Calculated properties

- InGaAlSb3 (Cm), started as Cm (form 1): DFT-PBEsol shortest interatomic distance involving Ga 2.647 Å
- Ga1 In1 (C2/m): DFT-PBEsol shortest interatomic distance involving Ga 2.961 Å